DFT results

3L WSe2 (AbA/BcB/CbC), sites lettered from the bottom, anions in capitals by optB86b-vdW (remark: not checked against measurements) → energy of the valence band top measured from the vacuum level above -5.111 eV, conduction band edge Ec relative to the vacuum level on the upper side -3.930 eV